Calculated properties

Within HSE06 hybrid DFT, TaFeBa2O6 in Fm-3m, cubic (120° spin spiral) is found to have a largest spin moment on one atom of 4.233 μB and an energy relative to the parallel start of -7.682 meV per Fe atom.
Within DFT-LDA, Ir6MnTa in P4/mmm, tetragonal (120° spin spiral) is found to have a largest spin moment on one atom of 2.694 μB.
AlFeSrSe4 in P4/nbm, tetragonal (2 GPa) was studied in HSE06 hybrid DFT, where its largest spin moment on one atom equals 3.835 μB.
GaVAg2O4 in C2/m, monoclinic was studied in r2SCAN meta-GGA, where its largest spin moment on one atom equals 1.744 μB.
Li2MnSiTe4 in I-42m, tetragonal (with the lattice vectors of MgLi2SiTe4) was studied in TASK, where its largest spin moment on one atom equals 4.507 μB.
CsGdS2 in R-3m was studied in HSE06 hybrid DFT, where its largest spin moment on one atom equals 6.992 μB.
GaFeRbF6 in P312, trigonal (+2.4% shear deformation between [0001] and [1-100]) was studied in HSE06 hybrid DFT, where its largest spin moment on one atom equals 3.635 μB and its shear stress equals 0.283 GPa.
AlMn16Ge12 in Cm, monoclinic was studied in DFT (PBE), where its largest spin moment on one atom equals 2.670 μB.